Calculated properties

At the PBEsol level, TaV4 (No. 166) (remark: without LO-TO splitting) shows a top zone-centre optical mode of 230 cm-1.
According to PET-MAD-S 1.6 (machine-learned potential), Ta2W5 (R-3m) (remark: without LO-TO splitting) has a top zone-centre optical mode of 171 cm-1.